| Compound | Symmetry | Functional | Peak σS² along the most favorable axis relative to σS² along the least favorable axis at equal n-type doping (600 K) | Ratio of the maximum p-type power factor along the best axis to the worst-axis power factor at the same carrier concentration and 600 K | Fermi surface complexity factor at a hole concentration of 10²¹ cm⁻³ and 600 K |
|---|---|---|---|---|---|
| ZnGaAlGeN4 | Pc | Boltzmann transport at a constant relaxation time (r2SCAN's bands fitted to HSE06's, with spin-orbit coupling) | 1.1 | 1.4 | 2.4 |